DFT results

rev-vdW-DF2//r2SCAN+rVV10 predicts that N,N-dimethylaniline adsorbed on amorphous SiO2 film surface with an areal OH density of 4.1/nm² (slab cell with a surface area of 1.45 nm²) (remark: not checked against measurements; one patch of a glass that a learned potential made; the slab has a lower form) has a molecular adsorption energy (negative if bound) of -1.02 eV. DFT (r2SCAN) predicts that Mo self-diffusion along the Σ11 (332)[1-10] symmetric tilt grain boundary in bcc Mo (remark: this method missed its lab check) has an Em of the Mo vacancy along [1-10] of 1.33 eV, an Em of the Mo vacancy along [11-3] of 0.95 eV, a Mo SIA migration energy along [1-10] of 0.72 eV and a Mo SIA migration energy along [11-3] of 0.49 eV. hybrid DFT (HSE06) predicts that Os substituting for Ga in InGaZnO4 in P2/m, monoclinic (cation-ordered structure, lowest-energy configuration for each charge state) (remark: the spin is unsure; not checked against measurements) has a lowest principal elastic dipole moment at charge +1 and EF = Ev (positive sign: defect expands the lattice) of 4.1 eV, an elastic dipole tensor, middle principal component, q = +1, EF at VBM, positive if the defect expands the lattice of 5.5 eV and an elastic dipole tensor, max. principal value (q = +1, EF at VBM, > 0 for expansion) of 9.1 eV. rev-vdW-DF2//r2SCAN+rVV10 predicts that the reaction [CH3O3S]* + Ru(EtCp)2 → EtCp* + [CH3O3S]Ru(EtCp)* (Ru(EtCp)2 = bis(ethylcyclopentadienyl)ruthenium) at a full inhibitor layer of methanesulfonic acid (bound by MeSO3H → CH3SO3* + ½ H2; 5.7 per nm²), less one molecule per cell, on bare Ru(0001) (1.57 nm² cell) (remark: not checked against measurements; from a constrained structure, not a true saddle) has a saddle-point energy relative to the isolated reactants of 6.79 eV and an activation barrier relative to the adsorbed state of 7.51 eV. r2SCAN+rVV10 predicts that the reaction SiH3Cl(g) → SiH2Cl* + H* (dissociative adsorption; SiH2Cl goes to the Si rest atom and H to the Si adatom) at an adatom and the nearest rest atom (bare Si and bare Si) on clean Si(111)-2×2 with adatoms (lateral cell size 1.54 nm²) has a length of the new Si-Si bond in the product of 2.34 Å and a H–Si interatomic distance for the new bond in the product structure of 1.50 Å. RPBE gives a single F atom adsorbed on the distorted bare (100) surface of cubic TaN (remark: not checked against measurements; a soft, vacancy-free slab, unlike the real crystal) an adsorption energy relative to the free atom (negative = bound) of -5.481 eV. r2SCAN with HSE06 band edges gives N on As's site in zinc-blende AlAs in F-43m a stable dopant charge state q (the only one) of 0.00 e. transition-state theory with Eckart tunneling on r2SCAN-D4//ωB97X-D3(BJ) gives the gas-phase reaction SiCl3(CH2CH2CH3) + SiH3NHSiH3 → SiCl2(N(SiH3)2)(CH2CH2CH3) + HCl (second reactant: a molecular model of an imide bridge; surface modeled: silicon nitride) (remark: not checked against measurements; part of the path wasn't followed, so the barrier may be higher) a log10 k at 100 °C (high-pressure limit, k in cm³ molecule⁻¹ s⁻¹) of -27.3, a log10 k at 200 °C (high-pressure limit, k in cm³ molecule⁻¹ s⁻¹) of -25.0, a log10 k at 300 °C (high-pressure limit, k in cm³ molecule⁻¹ s⁻¹) of -23.5 and a log10 k at 400 °C (high-pressure limit, k in cm³ molecule⁻¹ s⁻¹) of -22.4. r2SCAN+rVV10 gives monoclinic (P21/c) HfO2 (clamped to the polar phase's (011) plane at -3% biaxial strain, in its own lowest orientation) a mass density ρ of 10.090 g/cm3 and an effective frequency of the polar phonons of 332 cm^-1. r2SCAN with half a core hole predicts that an O atom (neighbours Zn at 1.95 Å (which has 4 O), Zn at 1.96 Å (4 O), Zn at 2.05 Å (4 O), In at 2.23 Å (6 O); 2.9 Å from the defect) at an O vacancy (charge +2; the missing O was bonded to 2 In and 2 Zn; nearest metals In at 2.0 Å, Zn at 2.3 Å, Zn at 2.3 Å, In at 3.0 Å and Zn at 3.4 Å) in amorphous oxide with a metal composition of In:Ga:Zn = 3:1:1 (broadened by 1 eV, energy scale aligned to the experimental peak of ZnO) (remark: such values missed their lab check; a learned potential made the glass; includes a lasting rearrangement of the glass) has an onset energy of the oxygen K-edge NEXAFS spectrum at the 0.25 Mb level of 532.09 eV, an O K-edge absorption centroid position in the 528–548 eV window of 538.68 eV, an oxygen K-edge absorption peak energy (1st of 4 peaks) of 534.7 eV, an O K-edge NEXAFS peak energy (2nd peak out of 4) of 538.0 eV, an oxygen K-edge NEXAFS peak position (3rd peak out of 4) of 541.1 eV and a location of the 4th of 4 maxima in the O K-edge absorption cross-section of 544.1 eV. PBEsol on rescaled r2SCAN geometries predicts that a free-standing 0.61 nm diameter [100] nanowire of NiSi2 in Fm-3m, cubic (12 atoms per unit cell, composition Ni4Si8) (remark: this method missed its lab check on elements' work functions; partly reconstructed from the ideal cut; run without spin, though it may be magnetic) has a work function of 4.81 eV. CCSD(T)//ωB97X-D3(BJ) predicts that the gas-phase dissociative ionization e⁻ + SiCl3(NHMe) → SiCl3 + NHMe⁺ (rearranged) + 2 e⁻ (remark: not checked against measurements) has a thermochemical onset at 0 K of 10.46 eV. DD-r2SCAN predicts that As substituting for O in alpha-Al2O3 in R-3c, rhombohedral (most stable geometry for each charge state) (remark: the supercell may bias an open shell's anisotropy; not checked against measurements) has a dE_f/dε for biaxial strain in the (001) plane, tension positive, q = 0 of -554 meV/%, a strain derivative of the defect formation energy for uniaxial stress along [100] (tensile strain positive), charge state 0, minimum over defect orientations of -223 meV/% and a highest slope of formation energy vs. tensile strain among defect orientations, uniaxial stress along [100], charge 0 of -182 meV/%. ωB97M-V//r2SCAN+rVV10 gives the reaction Sn* + Htfac(g) → Sn(tfac)* + H* (on O) (tfac = trifluoroacetylacetonate) at a top Sn atom (originally bonded to 5 O) on adsorbate-free rutile-type SnO2(110) (A = 1.29 nm² per surface cell) (remark: not checked against measurements; sensitive to the slab's thickness) a ΔE of ligand uptake of -3.41 eV. DFT (r2SCAN) gives a Zn atom (bonded to 4 O; 3.70 Å from the defect) at interstitial H (charge -1; as a hydroxyl; nearest metals Zn at 2.3 Å, Zn at 2.3 Å, Zn at 2.5 Å, In at 2.7 Å and In at 3.1 Å) in amorphous oxide with a metal composition of In:Ga:Zn = 4:2:3 (remark: such values missed their lab check; a learned potential made the glass; it may ionize in a larger cell; metals trap two of the electrons, and in HSE06 such forms are almost never as stable as charge +1) a ⁶⁷Zn quadrupole coupling C_Q (eQV_zz/h) of -17.0 MHz and an asymmetry parameter η of the electric field gradient tensor of 0.56. transition-state theory on ωB97M-V//r2SCAN+rVV10 with a CCSD(T) cluster correction gives the etch step (*Si)2(*SiH)GeH + H2O(g) → (*Si)(*SiH)GeH(OH) + *SiH (H2O breaking the Ge-Si back bond) on Si0.5Ge0.5(100)-(2×1), with one H on each dimer atom (at a site where one Ge atom starts bonded to H at 1.54, Si at 2.40, Si at 2.41, Si at 2.44 Å, 1.22 nm² cell) (remark: r2SCAN+rVV10 missed its lab check on barriers; one random arrangement of the alloy) a log10 of the reaction rate per free site (s⁻¹) from the gas at 1 Torr and 25 °C of -28.8, a log10 of the reaction rate per free site (s⁻¹) from the gas at 1 Torr and 250 °C of -15.4, a log10 of the reaction rate per free site (s⁻¹) from the gas at 1 Torr and 600 °C of -8.2, a log10 of the unimolecular rate constant in s⁻¹ at 25 °C, adsorbed state to transition state of -22.8 and a log10 of the unimolecular rate constant in s⁻¹ at 250 °C, adsorbed state to transition state of -8.2.